First-principles data

Compound	Symmetry	System	Theory	Static relative permittivity	lab value
hexagonal gallium(III) sulfide	P61	+2% (0001) biaxial strain	DFT-r2SCAN	9	unstrained Ga2S3 (γ, F-43m): static permittivity = 7.5 (298 K, infrared reflectivity)
AgInC4N4	P-43m	-	DFT-r2SCAN	3	-
RbMgAsCl6	P312	-	DFT-PBEsol	10	-
SrCa2SSe2	Immm	-3.6% biaxial strain in the (001) plane, other dimensions held	DFT-PBEsol	11	-
NH4At	P-43m	-	r²SCAN+D4	7	-
barium hexafluoroplumbate (BaPbF6)	R-3m	lattice parameters set to BaSnF6 values	DFT-r2SCAN	8	-
K2NiF4-type dicalcium silicate	-	+1% (100) biaxial strain	r²SCAN+D4	15	-
FrLaS2	P63/mmc	-	DFT-r2SCAN	13	-